Computed values

amorphous InGaZnO4, O atom (bonded to 2 In and 1 Ga at 1.82 to 2.11 Å), defect-free, quenched sample 7 / LAK on r2SCAN geometries (remark: such values missed their lab check; a learned potential made the glass) / nuclear quadrupole coupling constant C_Q of ¹⁷O: 5.38 MHz